Relaxed structures from a DFT study of the ligand transfer O* + BF3 → O-BF2* + F*, which hands F to a top Ti atom (originally bonded to 5 O) on bare rutile TiO2(110)

They can include metastable forms and reference structures, such as a clean host or a free molecule. Learned potentials proposed many of the starting structures, and made any amorphous part.

A slab (BF3H12O78Ti36), relaxed in r2SCAN+rVV10 with the first 54 atoms held:
130
Lattice="10.9719 0 0 3.3121 10.4601 0 0 0 27.5" pbc="T T F"
H 0.693 0.504 6
H 3.074 2.247 6
H 5.455 3.991 6
H 7.835 5.734 6
H 10.216 7.477 6
H 12.597 9.221 6
H 6.201 1.511 6.433
O 2.484 1.582 6.391
O 4.865 3.325 6.391
H 8.581 3.255 6.433
H 10.962 4.998 6.433
O 7.245 5.068 6.391
H 2.371 6.741 6.433
O 9.626 6.812 6.391
H 4.751 8.485 6.433
O 12.007 8.555 6.391
H 7.132 10.228 6.433
O 3.415 10.299 6.391
O 6.676 0.872 7.001
O 9.057 2.615 7.001
O 11.438 4.358 7.001
O 2.846 6.102 7.001
O 5.227 7.845 7.001
O 7.608 9.588 7.001
Ti 0 0 8.27
Ti 5.486 0 8.27
O 9.032 0.152 8.27
O 4.321 1.591 8.27
Ti 2.381 1.743 8.27
Ti 7.867 1.743 8.27
O 11.413 1.895 8.27
O 6.701 3.335 8.27
Ti 4.761 3.487 8.27
Ti 10.247 3.487 8.27
O 2.821 3.639 8.27
O 9.082 5.078 8.27
Ti 1.656 5.23 8.27
Ti 7.142 5.23 8.27
O 5.202 5.382 8.27
O 11.463 6.821 8.27
Ti 4.037 6.973 8.27
Ti 9.523 6.973 8.27
O 7.583 7.125 8.27
O 2.871 8.565 8.27
Ti 6.417 8.717 8.27
Ti 11.903 8.717 8.27
O 9.963 8.869 8.27
O 5.252 10.308 8.27
O 6.676 0.872 9.538
O 9.057 2.615 9.538
O 11.438 4.358 9.538
O 2.846 6.102 9.538
O 5.227 7.845 9.538
O 7.608 9.588 9.538
O 2.405 1.728 10.314
O 4.768 3.464 10.297
O 7.162 5.222 10.292
O 9.54 6.967 10.303
O 11.921 8.707 10.292
O 3.348 10.459 10.296
Ti 5.98 4.265 11.414
Ti 13.192 9.546 11.413
O 8.645 0.704 11.538
O 7.129 2.768 11.545
O 9.499 4.516 11.544
O 4.802 5.925 11.538
Ti 8.385 6.032 11.465
O 11.883 6.261 11.544
Ti 10.781 7.788 11.465
O 3.293 7.994 11.544
Ti 1.306 0.853 11.57
O 4.756 1.022 11.571
O 11.01 2.446 11.55
Ti 3.571 2.512 11.569
Ti 9.105 2.548 11.592
O 2.429 4.197 11.551
Ti 2.906 6.045 11.592
O 7.19 7.668 11.551
O 9.575 9.414 11.551
O 5.674 9.729 11.571
Ti 6.713 0.82 11.677
Ti 11.476 4.318 11.698
Ti 5.277 7.803 11.677
Ti 7.656 9.534 11.677
O 2.399 1.733 12.85
O 4.797 3.493 12.824
O 7.157 5.225 12.834
O 9.541 6.963 12.839
O 11.917 8.71 12.834
O 3.31 10.438 12.823
O 6.715 0.853 13.531
O 9.071 2.618 13.511
O 11.438 4.37 13.53
O 2.85 6.097 13.511
O 5.244 7.811 13.531
O 7.639 9.556 13.531
Ti 4.77 3.476 14.614
Ti 7.148 5.222 14.62
Ti 9.548 6.952 14.633
Ti 11.922 8.717 14.621
Ti 3.333 10.459 14.614
O 4.339 1.634 14.914
O 11.409 1.848 14.872
O 6.694 3.364 14.946
Ti 10.154 3.401 14.87
O 2.88 3.636 14.872
Ti 1.777 5.302 14.871
O 5.257 5.341 14.95
O 2.857 8.589 14.946
O 5.218 10.313 14.914
O 9.066 0.097 14.95
Ti 2.396 1.736 15.049
Ti 7.834 1.708 15.004
O 9.09 5.098 14.961
O 11.453 6.829 14.961
Ti 4.093 7.003 15.004
O 7.639 7.071 14.967
Ti 6.451 8.712 15.003
O 10.01 8.807 14.967
Ti 8.805 10.435 15.003
O 9.072 2.607 16.037
O 2.862 6.093 16.037
O 6.679 0.853 16.082
O 5.255 7.845 16.082
O 7.611 9.597 16.077
O 11.51 4.272 16.157
F 2.314 1.848 16.818
B 11.757 3.933 17.455
F 10.949 3.121 18.108
F 1.8 4.462 18.111

A slab (BF3H12O78Ti36), relaxed in r2SCAN+rVV10 with the first 54 atoms held:
130
Lattice="10.9719 0 0 3.3121 10.4601 0 0 0 27.5" pbc="T T F"
H 0.693 0.504 6
H 3.074 2.247 6
H 5.455 3.991 6
H 7.835 5.734 6
H 10.216 7.477 6
H 12.597 9.221 6
H 6.201 1.511 6.433
O 2.484 1.582 6.391
O 4.865 3.325 6.391
H 8.581 3.255 6.433
H 10.962 4.998 6.433
O 7.245 5.068 6.391
H 2.371 6.741 6.433
O 9.626 6.812 6.391
H 4.751 8.485 6.433
O 12.007 8.555 6.391
H 7.132 10.228 6.433
O 3.415 10.299 6.391
O 6.676 0.872 7.001
O 9.057 2.615 7.001
O 11.438 4.358 7.001
O 2.846 6.102 7.001
O 5.227 7.845 7.001
O 7.608 9.588 7.001
Ti 0 0 8.27
Ti 5.486 0 8.27
O 9.032 0.152 8.27
O 4.321 1.591 8.27
Ti 2.381 1.743 8.27
Ti 7.867 1.743 8.27
O 11.413 1.895 8.27
O 6.701 3.335 8.27
Ti 4.761 3.487 8.27
Ti 10.247 3.487 8.27
O 2.821 3.639 8.27
O 9.082 5.078 8.27
Ti 1.656 5.23 8.27
Ti 7.142 5.23 8.27
O 5.202 5.382 8.27
O 11.463 6.821 8.27
Ti 4.037 6.973 8.27
Ti 9.523 6.973 8.27
O 7.583 7.125 8.27
O 2.871 8.565 8.27
Ti 6.417 8.717 8.27
Ti 11.903 8.717 8.27
O 9.963 8.869 8.27
O 5.252 10.308 8.27
O 6.676 0.872 9.538
O 9.057 2.615 9.538
O 11.438 4.358 9.538
O 2.846 6.102 9.538
O 5.227 7.845 9.538
O 7.608 9.588 9.538
O 2.399 1.713 10.322
O 4.779 3.455 10.304
O 7.173 5.206 10.299
O 9.552 6.948 10.299
O 11.943 8.701 10.303
O 3.35 10.445 10.321
Ti 5.953 4.349 11.444
Ti 10.734 7.857 11.445
O 8.644 0.691 11.538
Ti 1.217 0.853 11.541
O 11.027 2.434 11.528
Ti 3.561 2.593 11.477
O 2.435 4.178 11.538
O 4.817 5.912 11.52
Ti 8.36 6.081 11.459
O 7.202 7.657 11.53
O 9.585 9.404 11.52
Ti 13.137 9.599 11.476
O 4.74 1.026 11.583
O 7.13 2.769 11.58
O 9.505 4.511 11.576
O 11.883 6.25 11.579
O 3.295 8.002 11.584
O 5.676 9.739 11.594
Ti 6.686 0.875 11.679
Ti 9.085 2.588 11.679
Ti 11.459 4.336 11.68
Ti 2.849 6.098 11.679
Ti 5.252 7.818 11.678
Ti 7.631 9.566 11.678
O 4.778 3.502 12.836
O 7.156 5.225 12.838
O 9.536 6.968 12.839
O 11.897 8.714 12.836
O 10.962 0.02 12.88
O 2.377 1.767 12.881
O 6.715 0.818 13.521
O 9.139 2.568 13.532
O 11.469 4.275 13.532
O 2.897 6.056 13.52
O 5.272 7.76 13.512
O 7.687 9.529 13.512
Ti 4.789 3.506 14.62
Ti 7.179 5.193 14.624
Ti 9.558 6.934 14.624
Ti 11.888 8.704 14.62
Ti 2.547 1.658 14.718
Ti 3.355 10.285 14.717
O 5.275 10.287 14.712
O 9.087 0.063 14.943
O 4.379 1.611 14.902
O 6.705 3.345 14.909
O 2.899 3.566 14.944
O 11.462 6.828 14.909
O 2.845 8.522 14.902
Ti 7.901 1.704 15.001
Ti 10.245 3.495 15.01
O 9.081 5.09 14.952
Ti 1.69 5.189 15.001
O 5.282 5.32 14.998
Ti 4.082 6.909 15.007
O 7.645 7.051 14.969
Ti 6.458 8.667 14.984
O 10.009 8.781 14.998
Ti 8.853 10.402 15.006
O 11.483 1.807 15.313
O 6.711 0.837 16.067
O 9.041 2.621 16.06
O 11.446 4.381 16.06
O 2.878 6.066 16.067
O 5.231 7.86 16.051
O 7.601 9.596 16.05
F 0.327 0.074 16.812
B 0.773 1.45 16.752
F 2.219 1.461 16.812
F 11.21 2.18 17.719

A slab (BF3H12O78Ti36), relaxed in r2SCAN+rVV10 with the first 54 atoms held:
130
Lattice="10.9719 0 0 3.3121 10.4601 0 0 0 27.5" pbc="T T F"
H 0.693 0.504 6
H 3.074 2.247 6
H 5.455 3.991 6
H 7.835 5.734 6
H 10.216 7.477 6
H 12.597 9.221 6
H 6.201 1.511 6.433
O 2.484 1.582 6.391
O 4.865 3.325 6.391
H 8.581 3.255 6.433
H 10.962 4.998 6.433
O 7.245 5.068 6.391
H 2.371 6.741 6.433
O 9.626 6.812 6.391
H 4.751 8.485 6.433
O 12.007 8.555 6.391
H 7.132 10.228 6.433
O 3.415 10.299 6.391
O 6.676 0.872 7.001
O 9.057 2.615 7.001
O 11.438 4.358 7.001
O 2.846 6.102 7.001
O 5.227 7.845 7.001
O 7.608 9.588 7.001
Ti 0 0 8.27
Ti 5.486 0 8.27
O 9.032 0.152 8.27
O 4.321 1.591 8.27
Ti 2.381 1.743 8.27
Ti 7.867 1.743 8.27
O 11.413 1.895 8.27
O 6.701 3.335 8.27
Ti 4.761 3.487 8.27
Ti 10.247 3.487 8.27
O 2.821 3.639 8.27
O 9.082 5.078 8.27
Ti 1.656 5.23 8.27
Ti 7.142 5.23 8.27
O 5.202 5.382 8.27
O 11.463 6.821 8.27
Ti 4.037 6.973 8.27
Ti 9.523 6.973 8.27
O 7.583 7.125 8.27
O 2.871 8.565 8.27
Ti 6.417 8.717 8.27
Ti 11.903 8.717 8.27
O 9.963 8.869 8.27
O 5.252 10.308 8.27
O 6.676 0.872 9.538
O 9.057 2.615 9.538
O 11.438 4.358 9.538
O 2.846 6.102 9.538
O 5.227 7.845 9.538
O 7.608 9.588 9.538
O 2.409 1.734 10.317
O 4.766 3.46 10.304
O 7.164 5.21 10.291
O 9.55 6.955 10.3
O 11.93 8.694 10.292
O 3.353 10.451 10.294
Ti 5.918 4.324 11.427
Ti 13.152 9.604 11.413
O 8.648 0.699 11.515
O 11.006 2.444 11.537
O 4.81 5.927 11.538
Ti 8.324 6.101 11.456
O 7.201 7.674 11.523
Ti 10.727 7.859 11.466
O 9.575 9.404 11.521
Ti 1.255 0.931 11.562
O 4.752 1.014 11.573
Ti 3.52 2.589 11.602
Ti 9.07 2.606 11.579
O 7.129 2.767 11.561
O 2.426 4.193 11.561
O 9.496 4.507 11.563
O 11.883 6.255 11.572
O 3.302 8 11.567
Ti 7.599 9.597 11.572
O 5.686 9.732 11.572
Ti 6.693 0.861 11.676
Ti 11.437 4.37 11.69
Ti 2.857 6.093 11.681
Ti 5.237 7.83 11.688
O 2.372 1.745 12.85
O 4.792 3.5 12.845
O 7.151 5.258 12.821
O 9.538 6.968 12.841
O 11.916 8.713 12.834
O 14.277 10.447 12.825
O 6.738 0.809 13.519
O 9.09 2.566 13.513
O 11.446 4.338 13.538
O 2.874 6.089 13.539
O 5.272 7.799 13.538
O 7.663 9.529 13.506
Ti 7.147 5.228 14.606
Ti 9.554 6.943 14.634
Ti 11.932 8.699 14.622
Ti 3.353 10.432 14.616
Ti 4.819 3.403 14.662
O 4.338 1.57 14.775
Ti 8.016 1.778 14.841
O 6.761 3.353 14.814
Ti 8.728 10.338 14.816
O 11.426 1.821 14.94
O 2.919 3.603 14.934
O 9.087 5.103 14.946
O 2.861 8.58 14.947
O 5.219 10.28 14.877
O 9.053 0.092 14.975
Ti 10.306 3.499 15.013
Ti 1.71 5.208 15.009
O 5.273 5.309 14.987
O 11.455 6.843 14.96
Ti 4.06 6.927 15.019
O 7.647 7.078 14.976
Ti 6.404 8.664 15.013
O 10.015 8.831 14.974
Ti 2.393 1.732 15.073
O 9.052 2.605 16.045
O 7.618 9.621 16.03
O 11.487 4.325 16.083
O 2.869 6.083 16.09
O 5.242 7.823 16.092
O 6.591 0.994 16.156
F 2.494 1.659 16.827
F 5.301 2.788 16.964
B 6.053 1.672 17.182
F 6.208 1.344 18.44

A slab (BF3H12O78Ti36), relaxed in r2SCAN+rVV10 with the first 54 atoms held:
130
Lattice="10.9719 0 0 3.3121 10.4601 0 0 0 27.5" pbc="T T F"
H 0.693 0.504 6
H 3.074 2.247 6
H 5.455 3.991 6
H 7.835 5.734 6
H 10.216 7.477 6
H 12.597 9.221 6
H 6.201 1.511 6.433
O 2.484 1.582 6.391
O 4.865 3.325 6.391
H 8.581 3.255 6.433
H 10.962 4.998 6.433
O 7.245 5.068 6.391
H 2.371 6.741 6.433
O 9.626 6.812 6.391
H 4.751 8.485 6.433
O 12.007 8.555 6.391
H 7.132 10.228 6.433
O 3.415 10.299 6.391
O 6.676 0.872 7.001
O 9.057 2.615 7.001
O 11.438 4.358 7.001
O 2.846 6.102 7.001
O 5.227 7.845 7.001
O 7.608 9.588 7.001
Ti 0 0 8.27
Ti 5.486 0 8.27
O 9.032 0.152 8.27
O 4.321 1.591 8.27
Ti 2.381 1.743 8.27
Ti 7.867 1.743 8.27
O 11.413 1.895 8.27
O 6.701 3.335 8.27
Ti 4.761 3.487 8.27
Ti 10.247 3.487 8.27
O 2.821 3.639 8.27
O 9.082 5.078 8.27
Ti 1.656 5.23 8.27
Ti 7.142 5.23 8.27
O 5.202 5.382 8.27
O 11.463 6.821 8.27
Ti 4.037 6.973 8.27
Ti 9.523 6.973 8.27
O 7.583 7.125 8.27
O 2.871 8.565 8.27
Ti 6.417 8.717 8.27
Ti 11.903 8.717 8.27
O 9.963 8.869 8.27
O 5.252 10.308 8.27
O 6.676 0.872 9.538
O 9.057 2.615 9.538
O 11.438 4.358 9.538
O 2.846 6.102 9.538
O 5.227 7.845 9.538
O 7.608 9.588 9.538
O 0.028 0.009 10.293
O 2.393 1.744 10.313
O 4.76 3.474 10.294
O 7.162 5.23 10.293
O 9.539 6.966 10.311
O 11.912 8.709 10.293
Ti 5.938 4.32 11.404
Ti 13.147 9.607 11.404
O 8.631 0.702 11.547
O 4.752 1.029 11.545
O 7.114 2.766 11.533
O 4.809 5.939 11.548
Ti 8.35 6.086 11.482
Ti 10.737 7.836 11.481
O 3.301 8.008 11.533
O 5.669 9.735 11.545
Ti 1.27 0.911 11.579
Ti 6.684 0.87 11.574
O 11.003 2.452 11.571
Ti 3.519 2.571 11.579
O 2.426 4.205 11.571
O 9.496 4.519 11.558
O 11.881 6.266 11.558
O 7.186 7.671 11.552
Ti 5.233 7.834 11.573
O 9.574 9.42 11.552
Ti 9.074 2.601 11.689
Ti 11.445 4.354 11.686
Ti 2.858 6.093 11.69
Ti 7.617 9.582 11.678
O 2.394 1.739 12.846
O 4.792 3.49 12.827
O 7.16 5.197 12.824
O 11.944 8.7 12.824
O 3.313 10.442 12.827
O 9.537 6.968 12.861
O 6.677 0.886 13.512
O 9.04 2.622 13.541
O 11.43 4.38 13.539
O 2.855 6.129 13.541
O 5.224 7.856 13.512
O 7.606 9.602 13.521
Ti 0.014 0.012 14.617
Ti 4.759 3.486 14.617
Ti 7.158 5.204 14.608
Ti 11.937 8.702 14.608
Ti 9.484 7.04 14.676
Ti 5.585 0.109 14.824
O 7.57 7.092 14.841
Ti 6.295 8.665 14.823
O 10.012 8.88 14.841
O 9.074 0.113 14.941
O 4.324 1.617 14.931
O 11.411 1.847 14.916
O 2.88 3.635 14.915
O 5.238 5.339 14.941
O 5.238 10.322 14.931
Ti 7.917 1.764 15.023
O 6.681 3.363 14.964
Ti 10.25 3.52 15.012
O 9.054 5.141 14.989
Ti 12.608 5.246 15.013
Ti 4.014 6.941 15.024
O 11.423 6.876 14.989
O 2.863 8.602 14.964
Ti 2.37 1.772 15.136
O 6.682 0.836 16.043
O 5.271 7.838 16.043
O 9.074 2.624 16.093
O 11.459 4.341 16.083
O 2.845 6.096 16.094
O 7.697 9.478 16.148
F 2.377 1.761 16.889
F 8.982 7.725 17.039
B 8.178 8.813 17.209
F 7.929 9.133 18.454

A slab (BF3H12O78Ti36), relaxed in r2SCAN+rVV10 with the first 54 atoms held:
130
Lattice="10.9719 0 0 3.3121 10.4601 0 0 0 27.5" pbc="T T F"
H 0.693 0.504 6
H 3.074 2.247 6
H 5.455 3.991 6
H 7.835 5.734 6
H 10.216 7.477 6
H 12.597 9.221 6
H 6.201 1.511 6.433
O 2.484 1.582 6.391
O 4.865 3.325 6.391
H 8.581 3.255 6.433
H 10.962 4.998 6.433
O 7.245 5.068 6.391
H 2.371 6.741 6.433
O 9.626 6.812 6.391
H 4.751 8.485 6.433
O 12.007 8.555 6.391
H 7.132 10.228 6.433
O 3.415 10.299 6.391
O 6.676 0.872 7.001
O 9.057 2.615 7.001
O 11.438 4.358 7.001
O 2.846 6.102 7.001
O 5.227 7.845 7.001
O 7.608 9.588 7.001
Ti 0 0 8.27
Ti 5.486 0 8.27
O 9.032 0.152 8.27
O 4.321 1.591 8.27
Ti 2.381 1.743 8.27
Ti 7.867 1.743 8.27
O 11.413 1.895 8.27
O 6.701 3.335 8.27
Ti 4.761 3.487 8.27
Ti 10.247 3.487 8.27
O 2.821 3.639 8.27
O 9.082 5.078 8.27
Ti 1.656 5.23 8.27
Ti 7.142 5.23 8.27
O 5.202 5.382 8.27
O 11.463 6.821 8.27
Ti 4.037 6.973 8.27
Ti 9.523 6.973 8.27
O 7.583 7.125 8.27
O 2.871 8.565 8.27
Ti 6.417 8.717 8.27
Ti 11.903 8.717 8.27
O 9.963 8.869 8.27
O 5.252 10.308 8.27
O 6.676 0.872 9.538
O 9.057 2.615 9.538
O 11.438 4.358 9.538
O 2.846 6.102 9.538
O 5.227 7.845 9.538
O 7.608 9.588 9.538
O 2.417 1.723 10.316
O 4.77 3.456 10.304
O 7.168 5.206 10.29
O 9.552 6.953 10.299
O 11.931 8.692 10.292
O 3.355 10.448 10.293
Ti 5.965 4.264 11.426
Ti 13.196 9.541 11.413
O 8.648 0.696 11.511
O 11.01 2.439 11.531
O 4.812 5.925 11.535
Ti 8.39 6.012 11.456
O 7.202 7.67 11.52
Ti 10.79 7.773 11.466
O 9.574 9.404 11.518
Ti 1.318 0.844 11.56
O 4.756 1.011 11.578
Ti 3.577 2.512 11.6
Ti 9.111 2.539 11.577
O 7.131 2.762 11.561
O 2.43 4.188 11.555
O 9.504 4.502 11.562
O 11.886 6.248 11.568
O 3.306 7.994 11.566
Ti 7.667 9.512 11.567
O 5.688 9.724 11.574
Ti 6.715 0.822 11.675
Ti 11.49 4.298 11.688
Ti 2.905 6.042 11.679
Ti 5.276 7.791 11.688
O 2.38 1.734 12.848
O 4.792 3.501 12.844
O 7.151 5.257 12.817
O 9.54 6.967 12.838
O 11.917 8.712 12.83
O 14.274 10.448 12.823
O 6.746 0.799 13.519
O 9.097 2.555 13.511
O 11.457 4.323 13.535
O 2.883 6.076 13.536
O 5.281 7.785 13.537
O 7.67 9.518 13.507
Ti 7.15 5.225 14.602
Ti 9.558 6.938 14.632
Ti 11.935 8.695 14.619
Ti 3.354 10.43 14.613
Ti 4.822 3.401 14.66
O 4.346 1.565 14.769
Ti 8.019 1.774 14.842
O 6.766 3.348 14.808
Ti 8.732 10.332 14.814
O 11.432 1.815 14.942
O 2.922 3.595 14.936
O 9.092 5.097 14.937
O 2.864 8.574 14.939
O 5.221 10.272 14.868
O 9.056 0.087 14.977
Ti 10.312 3.493 15.009
Ti 1.716 5.201 15.006
O 5.278 5.304 14.99
O 11.461 6.837 14.95
Ti 4.065 6.923 15.017
O 7.652 7.072 14.98
Ti 6.409 8.66 15.013
O 10.02 8.825 14.977
Ti 2.4 1.722 15.066
O 9.056 2.603 16.043
O 7.621 9.619 16.029
O 11.489 4.324 16.08
O 2.872 6.078 16.087
O 5.244 7.82 16.091
O 6.594 0.99 16.155
F 2.507 1.642 16.819
F 5.305 2.786 16.959
B 6.045 1.662 17.18
F 6.177 1.321 18.437

A slab (BF3H12O78Ti36), relaxed in r2SCAN+rVV10 with the first 54 atoms held:
130
Lattice="10.9719 0 0 3.3121 10.4601 0 0 0 27.5" pbc="T T F"
H 0.693 0.504 6
H 3.074 2.247 6
H 5.455 3.991 6
H 7.835 5.734 6
H 10.216 7.477 6
H 12.597 9.221 6
H 6.201 1.511 6.433
O 2.484 1.582 6.391
O 4.865 3.325 6.391
H 8.581 3.255 6.433
H 10.962 4.998 6.433
O 7.245 5.068 6.391
H 2.371 6.741 6.433
O 9.626 6.812 6.391
H 4.751 8.485 6.433
O 12.007 8.555 6.391
H 7.132 10.228 6.433
O 3.415 10.299 6.391
O 6.676 0.872 7.001
O 9.057 2.615 7.001
O 11.438 4.358 7.001
O 2.846 6.102 7.001
O 5.227 7.845 7.001
O 7.608 9.588 7.001
Ti 0 0 8.27
Ti 5.486 0 8.27
O 9.032 0.152 8.27
O 4.321 1.591 8.27
Ti 2.381 1.743 8.27
Ti 7.867 1.743 8.27
O 11.413 1.895 8.27
O 6.701 3.335 8.27
Ti 4.761 3.487 8.27
Ti 10.247 3.487 8.27
O 2.821 3.639 8.27
O 9.082 5.078 8.27
Ti 1.656 5.23 8.27
Ti 7.142 5.23 8.27
O 5.202 5.382 8.27
O 11.463 6.821 8.27
Ti 4.037 6.973 8.27
Ti 9.523 6.973 8.27
O 7.583 7.125 8.27
O 2.871 8.565 8.27
Ti 6.417 8.717 8.27
Ti 11.903 8.717 8.27
O 9.963 8.869 8.27
O 5.252 10.308 8.27
O 6.676 0.872 9.538
O 9.057 2.615 9.538
O 11.438 4.358 9.538
O 2.846 6.102 9.538
O 5.227 7.845 9.538
O 7.608 9.588 9.538
O 2.41 1.732 10.317
O 4.767 3.46 10.304
O 7.165 5.21 10.291
O 9.55 6.955 10.3
O 11.93 8.693 10.293
O 3.353 10.451 10.294
Ti 5.924 4.318 11.427
Ti 13.156 9.6 11.414
O 8.648 0.698 11.515
O 11.006 2.442 11.537
O 4.81 5.927 11.538
Ti 8.335 6.088 11.457
O 7.202 7.673 11.523
Ti 10.741 7.841 11.467
O 9.574 9.403 11.522
Ti 1.267 0.916 11.563
O 4.752 1.014 11.574
Ti 3.533 2.573 11.601
Ti 9.078 2.601 11.578
O 7.129 2.766 11.561
O 2.427 4.192 11.561
O 9.497 4.507 11.562
O 11.883 6.255 11.571
O 3.302 7.998 11.567
Ti 7.618 9.578 11.571
O 5.687 9.731 11.572
Ti 6.698 0.857 11.678
Ti 11.451 4.357 11.69
Ti 2.868 6.085 11.681
Ti 5.239 7.831 11.689
O 2.374 1.744 12.85
O 4.791 3.5 12.845
O 7.151 5.257 12.821
O 9.538 6.967 12.841
O 11.916 8.713 12.834
O 14.278 10.447 12.826
O 6.739 0.808 13.52
O 9.09 2.566 13.513
O 11.447 4.336 13.538
O 2.876 6.087 13.539
O 5.272 7.798 13.538
O 7.664 9.528 13.507
Ti 7.146 5.229 14.606
Ti 9.554 6.942 14.635
Ti 11.932 8.699 14.622
Ti 3.353 10.432 14.616
Ti 4.82 3.402 14.662
O 4.338 1.57 14.776
Ti 8.017 1.778 14.842
O 6.761 3.353 14.815
Ti 8.729 10.337 14.817
O 11.426 1.821 14.94
O 2.918 3.602 14.935
O 9.087 5.103 14.947
O 2.861 8.58 14.947
O 5.218 10.28 14.877
O 9.053 0.092 14.975
Ti 10.307 3.499 15.013
Ti 1.712 5.208 15.009
O 5.273 5.309 14.988
O 11.456 6.842 14.959
Ti 4.061 6.927 15.019
O 7.648 7.078 14.977
Ti 6.405 8.665 15.013
O 10.015 8.831 14.976
Ti 2.393 1.732 15.074
O 9.052 2.605 16.045
O 7.619 9.621 16.031
O 11.487 4.326 16.083
O 2.869 6.083 16.09
O 5.242 7.823 16.092
O 6.592 0.994 16.157
F 2.495 1.657 16.827
F 5.301 2.787 16.965
B 6.057 1.673 17.183
F 6.216 1.348 18.441

A slab (BF3H12O78Ti36), relaxed in r2SCAN+rVV10 with the first 54 atoms held:
130
Lattice="10.9719 0 0 3.3121 10.4601 0 0 0 27.5" pbc="T T F"
H 0.693 0.504 6
H 3.074 2.247 6
H 5.455 3.991 6
H 7.835 5.734 6
H 10.216 7.477 6
H 12.597 9.221 6
H 6.201 1.511 6.433
O 2.484 1.582 6.391
O 4.865 3.325 6.391
H 8.581 3.255 6.433
H 10.962 4.998 6.433
O 7.245 5.068 6.391
H 2.371 6.741 6.433
O 9.626 6.812 6.391
H 4.751 8.485 6.433
O 12.007 8.555 6.391
H 7.132 10.228 6.433
O 3.415 10.299 6.391
O 6.676 0.872 7.001
O 9.057 2.615 7.001
O 11.438 4.358 7.001
O 2.846 6.102 7.001
O 5.227 7.845 7.001
O 7.608 9.588 7.001
Ti 0 0 8.27
Ti 5.486 0 8.27
O 9.032 0.152 8.27
O 4.321 1.591 8.27
Ti 2.381 1.743 8.27
Ti 7.867 1.743 8.27
O 11.413 1.895 8.27
O 6.701 3.335 8.27
Ti 4.761 3.487 8.27
Ti 10.247 3.487 8.27
O 2.821 3.639 8.27
O 9.082 5.078 8.27
Ti 1.656 5.23 8.27
Ti 7.142 5.23 8.27
O 5.202 5.382 8.27
O 11.463 6.821 8.27
Ti 4.037 6.973 8.27
Ti 9.523 6.973 8.27
O 7.583 7.125 8.27
O 2.871 8.565 8.27
Ti 6.417 8.717 8.27
Ti 11.903 8.717 8.27
O 9.963 8.869 8.27
O 5.252 10.308 8.27
O 6.676 0.872 9.538
O 9.057 2.615 9.538
O 11.438 4.358 9.538
O 2.846 6.102 9.538
O 5.227 7.845 9.538
O 7.608 9.588 9.538
O 2.405 1.728 10.315
O 4.77 3.461 10.298
O 7.166 5.216 10.293
O 9.547 6.957 10.303
O 11.925 8.701 10.292
O 3.35 10.456 10.297
Ti 5.978 4.266 11.414
Ti 13.192 9.548 11.414
O 8.637 0.696 11.53
O 4.813 5.931 11.531
Ti 8.39 6.026 11.465
O 7.19 7.665 11.531
Ti 10.784 7.783 11.465
O 9.578 9.413 11.531
Ti 6.727 0.811 11.592
Ti 1.304 0.855 11.571
O 4.757 1.02 11.569
O 11.013 2.443 11.553
Ti 3.573 2.511 11.57
O 7.122 2.76 11.552
O 2.43 4.193 11.553
O 9.501 4.511 11.563
O 11.886 6.258 11.563
Ti 5.283 7.79 11.592
O 3.302 7.998 11.553
O 5.675 9.727 11.569
Ti 9.102 2.561 11.677
Ti 11.491 4.302 11.678
Ti 2.898 6.052 11.677
Ti 7.653 9.538 11.697
O 4.788 3.505 12.824
O 7.157 5.227 12.834
O 9.532 6.975 12.837
O 11.915 8.711 12.834
O 14.272 10.451 12.824
O 2.4 1.731 12.852
O 6.713 0.824 13.513
O 9.072 2.586 13.53
O 11.455 4.345 13.529
O 2.88 6.087 13.53
O 5.272 7.803 13.514
O 7.657 9.532 13.534
Ti 4.776 3.466 14.614
Ti 7.162 5.203 14.621
Ti 9.532 6.973 14.632
Ti 11.935 8.699 14.621
Ti 3.339 10.449 14.614
Ti 5.618 0.057 14.872
O 4.369 1.61 14.859
O 11.439 1.823 14.928
O 6.709 3.359 14.934
O 2.894 3.601 14.928
O 2.858 8.574 14.934
Ti 6.335 8.617 14.872
O 5.232 10.277 14.859
O 9.08 0.091 14.962
Ti 2.408 1.718 15.047
Ti 7.937 1.751 15.004
Ti 10.279 3.484 15.003
O 9.077 5.109 14.951
Ti 1.662 5.207 15.003
O 5.258 5.326 14.962
O 11.447 6.844 14.951
Ti 4.02 6.917 15.004
O 7.633 7.087 14.976
O 9.997 8.818 14.976
O 6.698 0.856 16.038
O 5.247 7.829 16.038
O 9.09 2.61 16.082
O 11.47 4.327 16.076
O 2.853 6.077 16.082
O 7.571 9.651 16.158
F 2.505 1.587 16.815
B 7.327 9.987 17.457
F 4.825 0.336 18.109
F 6.315 9.455 18.114
